Crystal; Space group; Functional; Computed band-gap energy [eV]; measured
CaY2Sc; P4/mmm; r2SCAN meta-GGA; 0.00; -
B2Fe5Zr; Immm, no. 71; HSE06 hybrid DFT; 0.00; -
EuF6Ti; Fm-3m, no. 225; HSE06 hybrid DFT; 0.82; -
Ba4F10Na; C2/m, no. 12; HSE06 hybrid DFT; 3.49; -
HfN6Np3Zr2; C2/m, no. 12; r2SCAN meta-GGA; 0.00; -
C8H14O12Zn; P-1, no. 2; HSE06 hybrid DFT; 4.38; -
BaBi2Pt2; I4/mmm, no. 139; HSE06 hybrid DFT; 0.00; -
AgBr6Na2Rh; R3, no. 146; HSE06 hybrid DFT; 2.32; -
O5PaTiTl; C2/c, no. 15; HSE06 hybrid DFT; 4.43; -
ordered In0.5Al0.5P; P-4m2, no. 115; HSE06 hybrid DFT; 2.27; In0.5Al0.5P (alloy, F-43m): smallest direct gap = 2.61 eV (film, 6e+17 carriers per cm³, p-type cladding layer in laser structure, photoreflectance)
GeInNi2O6; P1, no. 1; HSE06 hybrid DFT; 2.06; -
Au3Rb3Sb2; R-3m, no. 166; HSE06 hybrid DFT; 1.54; -